Ni2Si(102) slab (Pnma, no. 62), outer planes as cut: Ni/Ni2/Ni/Ni at depths of 0.0/0.5/0.7/0.8 Å, axes: 5.0 × 3.7 × 7.0 Å by rev-vdW-DF2 (remark: not checked against measurements) → workfunction 4.86 eV [experiment: Ni2Si (Pnma): work function 4.94 eV]
Ru(30-31) slab (P63/mmc, no. 194), non-reconstructed, misoriented from (10-10), terraces capped by a narrowly spaced plane pair, energetically preferred edge termination at the PBEsol level, its lowest-coordination site being Ru with 8 nearest neighbors by PBEsol (remark: not checked against measurements) → workfunction 4.93 eV [experiment: Ru (hcp, P63/mmc): work function 4.52 eV (photoelectric)]
Sn-doped Co(0001) with 0.25 ML Sn substituted in the surface layer by RPBE (remark: the added element's arrangement is assumed) → workfunction 4.14 eV
Ir(111) with 0.25 ML of adsorbed N by RPBE (remark: the added element's arrangement is assumed) → workfunction 5.55 eV
Rh (Fm-3m), (301) surface, unreconstructed, vicinal to (100) by r²SCAN+rVV10 on rescaled PBEsol geometries (remark: not checked against measurements) → workfunction 4.78 eV [experiment: Rh (fcc, Fm-3m): work function 4.8 eV (photoelectric)]
NbAl3(101) slab (I4/mmm, no. 139), outer planes as cut: Nb/Al/Al/Al at depths of 0.0/0.9/1.8/2.6 Å, axes: 3.8 × 3.8 × 8.6 Å by r²SCAN+rVV10//rev-vdW-DF2 (remark: not checked against measurements) → workfunction 3.33 eV
PtSi(201) slab (Pnma, no. 62), outer planes as cut: Si/Si/Pt/PtSi at depths of 0.0/0.3/0.6/0.9 Å, axes: 5.7 × 3.6 × 6.0 Å by optB88-vdW//rev-vdW-DF2 (remark: not checked against measurements) → workfunction 5.02 eV [experiment: PtSi (Pnma): work function 5.4 eV (300 K)]
TiSi(101) slab (Pnma, no. 62), outer planes as cut: TiSi/Ti/Ti/TiSi at depths of 0.0/1.0/1.4/2.4 Å, axes: 6.5 × 3.6 × 5.0 Å by RPBE//rev-vdW-DF2 (remark: not checked against measurements) → workfunction 4.05 eV
CoSi2(153) slab, CaF₂ structure, non-reconstructed, cut off-axis from (111), complete Si–Co–Si sandwich atop each terrace, step-edge termination with the third lowest PBEsol energy midway between the Si-rich and Co-rich limits, fewest neighbors on Co (4), 1 fewer Si per edge repeat than bulk and terraces account for by r²SCAN+rVV10 on rescaled PBEsol geometries (remark: not checked against measurements) → workfunction 4.54 eV
PdAl(110) slab (P213, no. 198), outer planes as cut: AlPd/Al/Al/AlPd at depths of 0.0/0.7/1.1/1.7 Å by optB88-vdW//rev-vdW-DF2 (remark: not checked against measurements) → workfunction 4.75 eV
TiN (Fm-3m, no. 225), (9 -1 1) surface plane, off-axis (100), non-reconstructed, step termination of second-lowest PBEsol energy at midpoint μ, min. coordination 3 at Ti, N deficiency of 0.5 atoms/period after accounting for bulk and terraces by r²SCAN+rVV10 on rescaled PBEsol geometries (remark: not checked against measurements; run without spin, though a magnetic state lies lower) → workfunction 3.17 eV
Mo5Si3(100) slab (I4/mcm, no. 140), outer planes as cut: Si2/Mo2/Mo2/Si2 at depths of 0.0/0.6/1.0/1.6 Å, axes: 9.7 × 9.7 × 4.9 Å by optB88-vdW//rev-vdW-DF2 (remark: not checked against measurements) → workfunction 4.75 eV